DFT results

formula, symmetry, system, functional, remark, formation energy [eV per atom], observed
Ta2PdS6, -, two-dimensional structure, PBE, -, -0.90, -
In6Se3Te2S, "Cm, monoclinic", -, PET-OMat-S+D3(BJ) (machine-learned potential), -, -0.43, -
MgOsO3, "R-3c, rhombohedral", -, PBE, -, -1.48, -
In3PAsSb, "Imm2, orthorhombic", -, r²SCAN, -, -0.30, -
Mg2Cd2Zn2SO5, "Cm, monoclinic", -, PBE, -, -1.49, -
Al4TaNb3O16, Immm, -, PBEsol, -, -2.91, -
NbSe2, P63/mmc, -, PBE, doubtful: it includes the strain energy of another functional's geometry, -0.85, -
SnSi5C6, "Cm, monoclinic", -, PBE, -, 0.01, -
Sc2AlN3, C2/c, -, PET-OMat-S (machine-learned potential), -, -1.64, -
cubic BaF2, Fm-3m, -, LDA, doubtful: it includes the strain energy of another functional's geometry, -4.07, formation enthalpy = -1207.1 kJ/mol (298 K)
ordered TiGe0.5Si1.5, "C2, monoclinic", -, PBEsol, -, -0.62, -
AgAuCu2Al8, "C222, orthorhombic", -, PET-MAD-S 1.6 (machine-learned potential), -, -0.09, -
Ta3TiGe2Si6, "C2, monoclinic", -, PET-OMat-S (machine-learned potential), -, -0.42, -
ordered Cd0.5Hg0.5Te, "P3m1, trigonal", -, PBEsol+D3(BJ), doubtful: it includes the strain energy of another functional's geometry, -0.12, -
ScTaPb4, "F222, orthorhombic", -, PET-OMAD-S (machine-learned potential), -, 0.14, -
SnSi2CGe2, Imm2, -, PET-OMAD-S (machine-learned potential), -, 0.33, -
zinc-blende GaP, -, -, MS2, doubtful: it includes the strain energy of another functional's geometry, -0.41, formation enthalpy = -102 kJ/mol (cubic)
1T-TiSe2, -, "two-dimensional structure, layer number N = 1", PET-OMAD-S (machine-learned potential), doubtful: it includes the strain energy of another functional's geometry, -1.12, -
Sr2CoNiO5, "P4/mmm, tetragonal", -, PBE, -, -1.76, -
clinosafflorite (CoAs2), -, -, SevenNet-l3i5 (machine-learned potential), -, -0.34, formation enthalpy = -0.318 eV/atom
tetradymite-type Sb2SeTe2, R-3m, "sheet, 1 layer", rSCAN, doubtful: it includes the strain energy of another functional's geometry, -0.17, -
In2AlP3, P3m1, -, r²SCAN, doubtful: it includes the strain energy of another functional's geometry, -0.47, -
ordered Cs0.25K0.5Na0.25, "P4/mmm, tetragonal", -, PBEsol, -, 0.02, -
Y6GaB2Pb, "P4/mmm, tetragonal", -, PET-OMAD-S (machine-learned potential), -, -0.36, -